r2SCAN+rVV10 run on α-cristobalite SiO2(101) with 4.9 single silanols per nm², band of the Si-O stretch of OH bonded to Si and Zr (one mode per cell) at the reacting site before the step Zr-O-H* + HfCl4 → Zr-O-HfCl3* + HCl (earlier: ZrCl4 binds at O-H and loses Cl as HCl, then H2O replaces the grafted group's Cl with OH, releasing HCl (three times)), 1.6 nm² cell (remark: not checked against measurements) finished: absolute IR intensity A per cell (E-field perpendicular to the surface) = 19 km/mol